{"compound": "monoclinic La3Co7B2", "space_group": "C2/m, monoclinic", "method": "r2SCAN", "elastic stiffness constant C46 [GPa]": -9.0}